{"compound": "Ni3PdPt2O9", "space_group": "P-3", "method": "Meep, on r²SCAN+U with the gap of HSE06", "wire grid polarizer transmission (248 nm) [%]": 41}
{"compound": "bismuth oxyselenide", "space_group": "I4/mmm", "system": "gap: HSE06, wavelength: 248, period: 100, width: 30, height: 150", "method": "an index that was given by hand", "remark": "with an index that was given by hand", "wire grid polarizer transmission (248 nm) [%]": 41, "film refractive index at 248 nm": 2.78, "optical constant k of the film at 248 nm": 1.59}